First-principles data

Q: What does LAK on r2SCAN+rVV10 geometries give for P-3m1 HfS2 doped with 6.2×10^20 cm^-3 Re on Hf sites (4.17% substitution) (layered bulk, periodic dopants (q = 0), undoped r2SCAN+rVV10 cell, w/o SOC) (remark: not checked against measurements)?
A: The first moment of the lowest minority-spin Re d conduction-band level above the VBM is 1.75 eV, the lower edge of the lowest minority-spin Re d band in the conduction band relative to the VBM is 1.65 eV, the top of the lowest spin-minority Re d-derived band in the CB, measured from the VBM is 1.83 eV, the fractional occupation of the lowest minority-spin Re d level in the CB is 0.0 % and the Re site-projected fraction of the lowest minority-channel Re d-like CB state is 37 %.